Calculated properties

Ga4La3Mg2 [C2/m] / r²SCAN / unscreened free-electron (Drude) plasma energy: 2.42 eV / smallest principal value of unscreened ħω_p: 1.72 eV / lowest plasmon frequency: 12.41 eV / solar absorptance of an opaque sample: 46 % / T_vis of a 10 nm film: 21 % / hyperbolic spectral bandwidth Δ(ħω): 0.00 eV
CGeNbV [P-3m1] / r²SCAN / unscreened free-electron (Drude) plasma energy: 4.33 eV / smallest principal value of unscreened ħω_p: 3.81 eV / lowest plasmon frequency: 21.50 eV / Q_LSP (−ε′/ε″) at 633 nm: 0.03 / solar absorptance of an opaque sample: 42 % / T_vis of a 10 nm film: 27 %